Computed values

Q: What does PBEsol ΔSCF on r2SCAN+rVV10 geometries give for a surface S atom (bonded to H and Zn, and to Hf of the adsorbate; accepting an H bond from S, donating an H bond to S; level with the adsorbate-free surface's top heavy atom) beside the adsorbed product of the step S-H* + Hf(NMe2)4 → S-Hf(NMe2)3* + HNMe2 on zinc-blende ZnS(110), with one H2S for each top Zn, a third of them split into SH and H (adsorbed at an areal density of 0.82/nm²) (remark: its lab check passed, but had no case like this; the surface is metastable, as it has a lower form; the product may have lower forms)?
A: The S 2p3/2 XPS binding energy referred to the vacuum level of the surface before adsorption and calibrated to a single measured peak is 166.66 eV and the S 2p3/2 binding energy shift relative to the substrate peak is 0.19 eV.